{"compound": "RbAmO2F2", "space_group": "R-3m", "system": "(11-20) surface, 4.2 Å film", "method": "LDA+U", "net magnetic moment μ [μ_B/atom]": 0.7}
{"compound": "manganese palladium oxide MnPdO4", "space_group": "#12", "method": "mTASK", "remark": "not the ground state", "net magnetic moment μ [μ_B/atom]": 0.5}
{"compound": "intermetallic MnPd4(110) surface", "space_group": "#87", "system": "4.3 Å film", "method": "r²SCAN+SOC", "remark": "not the ground state", "net magnetic moment μ [μ_B/atom]": 1.0}
{"compound": "PrCo2Si2", "space_group": "I4/mmm", "method": "r2SCAN", "net magnetic moment μ [μ_B/atom]": 0.5}